Formula, Space group, System, Functional, Remark, Result
low-density a-InGaZnO4 model with ρ = 4.75 g·cm⁻³, -, "O atom (bonded to 1 In and 2 Zn at 1.90 to 2.01 Å), undefected host, quenched structure no. 2", LAK on r2SCAN geometries, such values missed their lab check; a learned potential made the glass, nuclear quadrupole coupling constant C_Q of ¹⁷O 3.66 MHz
monoclinic HfO2, "P2_1/c, monoclinic", "Ru incorporated on the Hf sublattice, spin-polarized, total moment 2 μB at charge state 0 and 1 μB at charge state -1", r2SCAN + one-dimensional multiphonon theory with HSE06 coupling, "other routes probably dominate; such values missed their lab check badly, and real capture can be far faster", "σn (direct multiphonon, 300 K, q = 0) 4.2e-22 cm²"
"near-interfacial V_O in model 2 of an amorphous SiO2/InGaZnO4 bilayer, both layers amorphous", -, "3.4 Å into the amorphous InGaZnO4 from interface 2, total charge 0, reaction: the O vacancy + H2 → 2 H on its cations", HSE06 hybrid DFT, one path at one site in one model; not checked against measurements, "IS energy referenced to the separated reactants, neutral site and gas-phase H2 0.65 eV; energy at the top of the minimum-energy path relative to the unreacted neutral site and isolated H2 1.21 eV; FS energy referenced to the separated reactants, neutral site and gas-phase H2 0.40 eV"
"SiMeCl3 adsorbed on bare NiSi(010), in the setting Pnma, whose b is the shortest axis", -, "molecular adsorbate, areal density 0.89 nm⁻²", r2SCAN+rVV10, "the thin slab distorts; the surface is metastable, as it has a lower form; at best metastable, as a reacted form is lower in r2SCAN+rVV10", sum of the net atomic Bader charges over the adsorbate -0.98 e; Δφ upon adsorption -0.33 eV
4H-CSi, "P6_3mc, hexagonal", "defect pair of As incorporated on the Si sublattice and a Si-site vacancy, 4H polytype, charge -1, spin 1, on the quasi-cubic site of Si and the quasi-cubic site of Si, about C1 symmetry, nucleus: Si with 4 C at 1.84 to 1.90 Å, 1.84 Å from the atom with the most spin", HSE06 hybrid DFT, -, integrated spin magnetization in the atom's Voronoi volume 0.017 electrons; Ns↑ − Ns↓ in the atom's PAW sphere -0.003 electrons; atomic p spin population ρp (PAW sphere) -0.006 electrons; d-orbital spin population in the atom's PAW sphere 0.013 electrons
W-site Ge in free-standing 2H-WSe2 single layer, -, -, HSE06 hybrid DFT, such values missed their lab check, (0/1+) level relative to the valence band maximum 0.17 eV; (0/1+) level's depth below the conduction band minimum 1.90 eV; CTL (+1/0) w.r.t. vacuum -5.30 eV; (1−/0) level relative to the valence band maximum 1.03 eV; (1−/0) level's depth below the conduction band minimum 1.05 eV; CTL (0/-1) w.r.t. vacuum -4.44 eV
Li2La2Si3, Cmcm, "r2SCAN structure, axes a < c < b", HSE06 hybrid DFT, -, "ρ₀λ product along a (constant mean free path approximation) 66.4 ×10⁻¹⁶ Ω m²; ρ₀λ product along b (constant mean free path approximation) 166 ×10⁻¹⁶ Ω m²; product of bulk resistivity and electron mean free path for current along c, with constant mean free path 68.9 ×10⁻¹⁶ Ω m²; resistivity-mean free path product ρλ in the constant-λ approximation (from the orientationally averaged conductivity) 84.3 ×10⁻¹⁶ Ω m²"
"beta-Si3N4 (0001) surface, 6.0 NH2/nm² + 6.0 NH/nm²", -, "reaction N-GaEt2* + NH3 → N-GaEt(NH2)* + C2H6 (co-reactant's ligand exchange; following N-H* + GaEt3 → N-GaEt2* + C2H6; the grafted Ga is bonded to one N and one NH2 of the surface), periodic surface cell, 1.50 nm²", transition-state theory on ωB97M-V//r2SCAN+rVV10, r2SCAN+rVV10 missed its lab check on barriers, log10 of the rate constant in s⁻¹ from the adsorbed state at 300 °C -0.8; log10 of the rate constant in s⁻¹ from the adsorbed state at 400 °C 1.3
amorphous In-Ga mixed oxide with a molar In-to-Ga ratio of 3:1, -, "In atom (bonded to 6 O at 2.04 to 2.29 Å), undefected host, quenched structure no. 1", LAK on r2SCAN geometries, "such values missed their lab check, which had only other elements; a learned potential made the glass", nuclear quadrupole interaction constant C_Q(¹¹⁵In) -208 MHz
"missing O atom with 2 H atoms added, near the boundary of amorphous Al2O3 on amorphous In3GaZn2O8", -, 2.6 angstroms inside the In3GaZn2O8 (amorphous) from interface 1, HSE06 hybrid DFT, one site in one model; the defect moves or rebonds away from this site; a lower structure may be missing; the passivant doesn't stay bonded at the defect; includes a wider rearrangement of the stack; not checked against measurements, energy released on binding 2 free H atoms at constant charge +2 5.85 eV
Si3Ti5, "P6_3/mcm, hexagonal", -, rev-vdW-DF2, -, "phonon cutoff frequency ν_max, excluding LO–TO splitting 440 1/cm; zero-point vibrational energy 0.048 eV atom⁻¹; vibrational entropy S_vib(298 K), per mol f.u. 181.5 J/(mol K)"
c-In2O3, -, "Cl diffusing interstitially, path: the lowest for long-range travel, charge -1", HSE06 hybrid DFT, not checked against measurements, "lowest eigenvalue of the saddle-point elastic dipole tensor relative to the orientation-averaged ground state (positive for lattice expansion) -6.7 eV; middle eigenvalue of ΔP = P_saddle − ⟨P_ground state⟩, with ⟨ ⟩ the average over orientations (positive for lattice expansion) -4.0 eV; maximum eigenvalue of the elastic dipole difference P_saddle − ⟨Pgs⟩, with ⟨ ⟩ the average over orientations (positive = expansive) 2.1 eV"
"short-circuited metal-insulator-metal stack (metal: Rh(111), insulator: wurtzite AlN(0001))", -, "film: 8 cation layers, single domain, electrodes: FCC Rh strained to film, interfaces: abrupt, layer numbering: ascending in the direction of P", r2SCAN+rVV10, not checked against measurements, polar cation–anion off-centring along the film normal in cation layer 1 0.54 angstrom; polar cation–anion off-centring along the film normal in cation layer 2 0.58 angstrom; polar cation–anion off-centring along the film normal in cation layer 3 0.59 angstrom; polar cation–anion off-centring along the film normal in cation layer 4 0.59 angstrom; polar cation–anion off-centring along the film normal in cation layer 5 0.59 angstrom; polar cation–anion off-centring along the film normal in cation layer 6 0.59 angstrom
reaction Mo(C6H6)(CO)3(g) + 3/4 CH3CH(CH3)OH(g) → Mo(s) + 5/4 C6H6(g) + 3/4 CH3C(CH3)O(g) + 3/2 CO2(g), -, -, RPBE//rev-vdW-DF2, "this method missed its lab check, putting depositions too far uphill", "ΔE_rxn (electronic) -1.05 eV; reaction free energy ΔG(T = 200 °C, pi = 1 bar for each gas) -2.15 eV; reaction free energy ΔG(T = 300 °C, pi = 1 bar for each gas) -2.37 eV; reaction free energy ΔG(T = 400 °C, pi = 1 bar for each gas) -2.58 eV"
a 6-layer stack of WS2 in AbA BcB CaC AbA BcB CaC stacking, -, "sites lettered from the bottom, anions in capitals", r2SCAN+rVV10, not checked against measurements, wavefunction weight on layer 6 from the bottom at the valence band edge Ev 14 %; K-point conduction-band minimum (CBM) measured from the upper-surface vacuum level -4.262 eV; fraction of the CBM state localized on layer 1 from the bottom 100 %; fraction of the CBM state localized on layer 2 from the bottom 0.00 %; fraction of the CBM state localized on layer 3 from the bottom 0.00 %; fraction of the CBM state localized on layer 4 from the bottom 0.00 %
alpha-quartz SiO2, P3221, "Al on Si's site next to As on Si's site, charge +1, spin 1/2, about C1 symmetry, nucleus: Si with 4 O at 1.59 to 1.68 Å, 1.68 Å from the atom with the most spin", r2SCAN on HSE06 geometries, "HSE06, which gave the structure, may spread the hole too far", integrated spin magnetization in the atom's Voronoi volume -0.011 electrons
tetragonal PbTiO3(001) film (space group P4mm) between two short-circuited RuO2-terminated SrRuO3(001) electrodes, -, "tFE = 13 cation layers, PbO-terminated, cubic perovskite SrRuO3 strained to the FE lattice, sharp interfaces, single domain", LDA on r2SCAN+rVV10 geometries, "the same calculation in r2SCAN+rVV10 missed its lab check; a band edge is near the Fermi level in r2SCAN+rVV10, so carriers may spill into the film; includes any change in the interface's bonding", electron barrier change ΔΦn upon polarization switching (away from the electrode minus toward it) 0.95 eV
reaction Ru(cyclo[CCHCHCHCHCH])(chd)* → Ru(chd)* + cyclo[CCHCHCHCHCH]* on Ru(0001) precovered with 7.5 CO per nm², -, "1.59 nm² cell, chd: 1,3-cyclohexadiene", harmonic transition-state theory on r2SCAN+rVV10//rev-vdW-DF2, the same calculation in rev-vdW-DF2 missed its lab check on clean surfaces' barriers, log10 of the forward rate constant in s⁻¹ at 200 °C 6.9; log10 of the forward rate constant in s⁻¹ at 300 °C 7.9; log10 of the forward rate constant in s⁻¹ at 400 °C 8.6; log10 of the backward rate constant in site⁻¹ s⁻¹ at 300 °C and unit coverages 8.2
Ge–O bond cleavage in GeF3-OGe(OH)3 (a cluster model of GeO2) by H2O2 in aqueous solution with the reagent's O–O bond left intact, -, "3 extra explicit H2O, [etchant] = 1 M, associative pathway", ωB97M-V/SMD//B3LYP-D4, this method missed its lab check, Gibbs free energy barrier at 25 °C (largest rise from the reactants or any preceding minimum) 43.4 kJ mol⁻¹; decadic logarithm of the Eyring–Polanyi rate per bond in s⁻¹ at 25 °C with etchant at 1 mol dm⁻³ 5.2
"In-Ga-Zn oxide (amorphous, 2:2:1 metal atomic ratio)", -, "O atom (bonded to 3 In; to 2 In and 1 Zn without the defect; 3.79 Å from the defect) at interstitial H (charge -1; as a hydroxyl; nearest metals Ga at 2.4 Å, Zn at 2.4 Å, Ga at 2.6 Å, In at 2.8 Å and Zn at 2.9 Å)", r2SCAN meta-GGA, "such values missed their lab check; a learned potential made the glass; it may ionize in a larger cell; metals trap two of the electrons, and in HSE06 such forms are almost never as stable as charge +1", nuclear quadrupole coupling constant C_Q of ¹⁷O 4.86 MHz; η (EFG) 0.41
aqueous [Zr(NH3)(OH)2(H2O)5]²⁺, -, "dodecahedral, singlet", B3LYP-D4/C-PCM with no outer waters, -, largest harmonic wavenumber 3826 1/cm
oxygen vacancy in TiN(001)/m-HfO2(010)/TiN(001) stack with 3.7 extra O atoms per nm², -, "6.7 angstrom from the electrode's outer atomic plane at interface no. 2, inside monoclinic HfO2, bonding partners 3 Hf, 9.4×10¹³ per square centimetre", r2SCAN meta-GGA, one site in one model; includes a wider rearrangement of the stack; a lone defect's would differ; not checked against measurements, "E^f at EF of the metal electrode, vs. O2 molecules 5.72 eV; ΔE for O scavenging from this site into an inner N site of the electrode, displaced N towards or into the interface (negative if favourable) 6.65 eV; energy change on transferring O from this site to a pre-existing N vacancy in the gate metal (negative if favorable) 1.38 eV; energy to move O from this site to the nearer interface (negative if favorable) 3.37 eV"
GaAs, F-43m, "Sb on Ga's site at the antiphase boundary on (110), after sliding sideways from the ideal structure, charge 0, relative to its site in the bulk", PBEsol on rescaled r2SCAN geometries (VASP), not checked against measurements; the reference site may not be converged, "segregation energy at a site with 1 gallium and 3 arsenic neighbours, 0.9 Å from the fault centre -0.480 eV; segregation energy at a site with 4 arsenic neighbours, 3.0 Å from the fault centre -0.275 eV"
gaseous MoO2(NEtMe), -, name: (ethylmethylamido)dioxomolybdenum, ωB97M-V without VV10//ωB97X-D3(BJ), not checked against measurements, static isotropic electronic polarizability α_iso 13.9 Å^3